Simulation summary

the bismuth manganese indium oxide BiMnInO6 (P-31c) was studied in HSE, where its ε∞ equals 5.57, its index of refraction (n) equals 2.36, its Δn equals 0.363, its below-gap reflectance equals 0.164 and its high-frequency polarizability α∞ equals 15.4 Å³ per formula unit.

the strontium zinc oxide SrZnO2 (Pnma) was studied in HSE, where its ε∞ equals 3.64, its index of refraction (n) equals 1.91, its Δn equals 0.048, its below-gap reflectance equals 0.098 and its high-frequency polarizability α∞ equals 6.15 Å³ per formula unit.

Within r²SCAN, Ir2Se3 (R-3c) is found to have an ε∞ of 19.6, an ε_ion of 1.15, an index of refraction (n) of 4.43, a Δn of 0.072, a below-gap reflectance of 0.399 and a high-frequency polarizability α∞ of 19.6 Å³ per formula unit.

Within r²SCAN, the yttrium silver selenide YAgSe2 (P2_12_12_1) is found to have an ε∞ of 7.61, an ε_ion of 8.63, an index of refraction (n) of 2.76, a Δn of 0.128, a below-gap reflectance of 0.219 and a high-frequency polarizability α∞ of 16.4 Å³ per formula unit.